Computed values

Zn₁₁La₃ in Immm, orthorhombic
functional: r²SCAN+rVV10
V/N: 19.0 Å3/atom

In₂Pd₃P in Cmcm, orthorhombic
functional: r²SCAN
magnetic moment per atom: 0.00 μ_B/atom

SrRuO₃ (SRO) in Pnma, orthorhombic, (101) surface
functional: r²SCAN
surface energy γ: 1.33 J/m^2

GaN (gallium nitride), substitutional Ni impurity at the Ga site
functional: the study of a defect (r²SCAN, against HSE06's band edges)
defect formation energy E_f (EF at midgap, most favorable chemical potentials): 3.26 eV

Ga₉Ru₅Y₂ in I4/mmm, tetragonal
functional: r²SCAN
shear elastic modulus: 86 GPa
Young's modulus E: 216 GPa

Sc2RuTl in P4/mmm
functional: r²SCAN
ΔHf: -0.55 eV atom⁻¹

Nb₂Te in P2₁/m, monoclinic
functional: r²SCAN+D4
mass per unit volume: 8.17 g/cm3
ΔE vs. competing phases: 47 meV/atom
total DOS at the Fermi energy: 0.66 per eV per atom

ScLa₃O₆ in R3̄, rhombohedral, Ni in an interstitial position
functional: the study of a defect (r²SCAN, against HSE06's band edges)
defect formation energy E_f (EF at midgap, most favorable chemical potentials): 2.10 eV
energy to form the interstitial from its elemental reservoir at a mid-gap Fermi level: 2.10 eV

Nb₃Ta₂O₁₂ in Pbcn, orthorhombic
functional: r²SCAN
mass per unit volume: 4.46 g/cm3
ΔE vs. competing phases: 98 meV/atom
cohesive energy: 6.94 eV atom⁻¹
total DOS at the Fermi energy: 0.32 per eV per atom

TcV₈ in R3̄, rhombohedral
functional: r²SCAN
bulk modulus K: 179 GPa

tetragonal barium molybdate
functional: G₀W₀@r²SCAN
computed G₀W₀ quasiparticle band gap: 6.49 eV
measured: optical gap = 4.5 eV (scheelite, powder, ball-milled 5 h at 500 rpm, crystallite size 24 nm, UV-Vis absorption)

rock-salt ScS in Fm-3m, (100) surface
functional: PBEsol
WF: 2.94 eV

Na5BiO5 in C2/m
functional: HSE06
computed smallest direct band-gap energy Eg,dir: 2.64 eV

BiPbTl₂ in P4mm, tetragonal
functional: PBEsol
ΔHf: -0.01 eV atom⁻¹

Ge4Se3S in Pmn21, Sb on S's site
functional: the study of a defect (r²SCAN, against HSE06's band edges)
defect formation energy E_f (EF at midgap, most favorable chemical potentials): 0.33 eV

hexagonal Pd₂Ge(303̄2) in P6̄2m, hexagonal
functional: r²SCAN
WF: 4.65 eV